Calculated properties

P21/c HfO₂ with 6.25% of the cations replaced by Ca, charge-balanced by O vacancies at 3.12% site concentration, clamped to the polar phase's (111) plane at +2% biaxial strain, in its own lowest orientation, one quasi-random Hf30Ca2O62 cell; HSE06 on r2SCAN+rVV10 geometries (remark: not checked against measurements); energy relative to the polar Pca21 film: 10.9 meV per formula unit
ordered Hf₀.₅Zr₀.₅O₂ (space group Pc), aluminum–tungsten complex (Al_Zr–W_Hf), polar orthorhombic phase, Hf and Zr in alternate (001) planes, charge +2, spin 1/2, about C1 symmetry, nucleus: Al with 6 O at 1.92 to 1.99 Å, part of the defect, 1.93 Å from the atom with the most spin; r2SCAN on HSE06 geometries; quadrupole coupling eQVzz/h of ²⁷Al: 3.17 MHz; net spin on the atom (in its Voronoi cell): -0.009 electrons
gaseous Fe(CO)5, name: pentacarbonyliron; CCSD(T)//ωB97X-D3(BJ) (remark: not checked against measurements); vertical ionization energy: 8.61 eV
wurtzite GaN with substitutional Ca on 18.8% of cations, charge-compensated by N vacancies on 6.25% of the N sublattice, stress-free, one quasi-random Ga39Ca9N45 cell; GGA-PBEsol (remark: not checked against measurements; the gap is narrow, which makes responses unsure); static permittivity perpendicular to c (at fixed strain): 12.17; static permittivity along c (at fixed strain): 13.50
In-Ga-O in the amorphous phase (In:Ga at. ratio 1:1), O atom (bonded to 1 In and 2 Ga; 2.65 Å from the defect) at interstitial H (charge -1; as H on metal; nearest metals Ga at 1.5 Å, Ga at 1.7 Å, Ga at 2.9 Å, In at 3.0 Å and In at 3.3 Å); r²SCAN (remark: not checked against measurements; a learned potential made the glass; usually not the lowest form at this charge; without the cell's charged background, about 0.2 eV higher per unit of positive charge; with the core hole its sign may differ); initial-state O 1s binding-energy shift (relative to its element's mean in the defect-free film): -0.26 eV; initial-state O 1s binding-energy shift (relative to the same atom without the defect): -0.34 eV
gaseous GaMe3(thf), name: trimethyl(tetrahydrofuran)gallium; ωB97M-V//ωB97X-D3(BJ) (remark: not checked against measurements; the ion is at best metastable; a dipole-bound anion wouldn't show in this basis); adiabatic electron affinity (the anion is in loosely held pieces): -0.57 eV
A-type lanthana, vacancy–hydrogen complex (V_O–Hᵢ), charge -3, spin 1, on the O site with 4 La at a mean 2.39 Å, about C3v symmetry, nucleus: La with 7 O at 2.37 to 2.79 Å, 3.87 Å from the atom with the most spin, mean of 3 alike; HSE (remark: hardly checked against measurements for such a metal; not fully relaxed; the orbital term is left out, and may be large; the isotropic part lacks core polarization); principal ¹³⁹La hyperfine value (smallest in size): -1.18 MHz; principal ¹³⁹La hyperfine value (middle in size): -1.85 MHz; principal ¹³⁹La hyperfine value (largest in size): 2.95 MHz
In-Ga-O in the amorphous phase (In:Ga at. ratio 1:5), Ga atom (neighbours O at 1.78, 1.84, 1.88 and 1.95 Å; nearest metal Ga at 2.76 Å; 2.45 Å from the defect) at an O vacancy (charge +2; the missing O was bonded to 1 In and 2 Ga; nearest metals Ga at 2.1 Å, Ga at 2.4 Å, In at 2.5 Å, Ga at 3.6 Å and Ga at 3.6 Å); LAK on r2SCAN geometries (remark: such values missed their lab check; a learned potential made the glass; includes a lasting rearrangement of the glass); quadrupole coupling C_Q of ⁷¹Ga: 26.9 MHz; field-gradient asymmetry η: 0.67
the Ti adatom on Si/Ti-terminated C54 TiSi2(100), ideal cut, with a the shortest axis and c the longest; r²SCAN (remark: not checked against measurements; a lower path may exist; may depend on the cell's size; may not be converged with the cell's size; uses lower magnetic states in which it wasn't relaxed; this ideal face wouldn't be stable in equilibrium; the path runs obliquely to this direction); Vineyard attempt frequency (along [0-11]): 220 THz; magnitude of the saddle's imaginary frequency (along [0-11]): 2.5 THz
bare monoclinic HfO2(001), surface Hf atom (bonded to 5 O, and to Cl of the adsorbate; 0.9 Å below the adsorbate-free surface's top heavy atom) beside intact adsorbed Si2Cl6, coverage 0.95 per nm²; PBEsol ΔSCF on r2SCAN+rVV10 geometries (remark: its lab check passed, but had no case like this; the surface is metastable, as it has a lower form; at best metastable, as a reacted form is lower; less sure for a transition metal in a compound); core-level Hf 4f7/2 binding-energy shift (relative to the substrate's own line): 0.14 eV
gas-phase reaction Ru(EtCp)(dmpd) + Si(NH2)4 → Ru(dmpd)(NH2) + Si(NH2)3(cyclo[C(CH2CH3)CHCHCHCH]), second reactant: a molecular model of an amino group; surface modeled: silicon nitride; dmpd: 2,4-dimethylpentadienyl; ωB97X-D3(BJ) (remark: another of the model's groups binds in the highest saddle, which may lie too low); transition-state entropy at 298 K and 1 bar (relative to the separated reactants, singlet path, step 2 of 2): -215.6 J/(mol K); zero-point contribution to the transition-state enthalpy (relative to the separated reactants, singlet path, step 2 of 2): 8.2 kJ/mol
As-substituted ZnSe (F-43m, Se-site dopant fraction 6.25%, dopant concentration 1.4×10²¹ cm⁻³), periodic array of neutral dopants, at the undoped r2SCAN lattice, no spin-orbit coupling; r²SCAN (remark: not checked against measurements); dopant scattering potential for holes (rms matrix element times cell volume, between states 0.78 Å⁻¹ apart and 0.21 eV from the band edge): 140 eV Å³
polar orthorhombic (Pca21) Hf0.5Zr0.5O2 with Sr on 6.25% of the cation sites and compensating vacancies on 3.12% of the O sites, clamped to the polar phase's (001) plane at -2% biaxial strain, in its own lowest orientation, one quasi-random Hf15Zr15Sr2O62 cell; DFT-LDA (remark: not checked against measurements); computed band gap (counting any defect levels): 3.6 eV
pristine (110) face of RuAl, ordered monolayer of the phosphonic acid C6H2F5O3P (R-PO(OH)2 → RPO3H* + ½ H2, R = pentafluorophenyl), 2.66 molecules per nm², 1 per cell; optB88-vdW on rev-vdW-DF2 geometries (remark: not checked against measurements; r2SCAN+rVV10's magnetism here may be an artefact); reaction energy per molecule (from the uncoated surface and the gas, negative if favourable): -2.33 eV
4H-silicon carbide, beryllium–titanium complex (Be_Si–Ti_Si), 4H polytype, charge -1, spin 1/2, on the hexagonal site of Si and the quasi-cubic site of Si, about C1 symmetry, nucleus: Si with 4 C at 1.86 to 1.90 Å, 1.86 Å from the atom with the most spin, the highest in isotropic coupling's size of 3 such; HSE; net spin on the atom (in its Voronoi cell): 0.005 electrons; net s spin on the atom (in its PAW sphere): -0.003 electrons; net p spin on the atom (in its PAW sphere): -0.005 electrons; net d spin on the atom (in its PAW sphere): 0.010 electrons
the reaction Al(CH3CH(CH2)CH3)I2* → Al(CH3CH(CH2)CH3)I* + I* on Al-terminated D023-ZrAl3(110); harmonic transition-state theory on optB88-vdW//rev-vdW-DF2 (remark: the same calculation in rev-vdW-DF2 missed its lab check on barriers; no saddle was found on the path; a reactant or product has no intact minimum); log10 of the backward rate constant in s⁻¹ (300 °C, per site at unit coverages): 10.6